Formula  Space group  Functional  Result
ScTiCu4ZnAl  P4/mmm, No. 123  DFT-r2SCAN  number of 3d electrons per scandium atom in filled states 2.2; scandium 3d band centre (filled states only, Fermi level at zero) -2.17 eV; number of 3d electrons per titanium atom in filled states 3.1; titanium 3d band centre (filled states only, Fermi level at zero) -2.03 eV; number of 3d electrons per copper atom in filled states 9.7; copper 3d band centre (filled states only, Fermi level at zero) -3.55 eV
C4H10N12O2  Cc, No. 9  DFT-HSE06  calculated electronic band gap 4.0 eV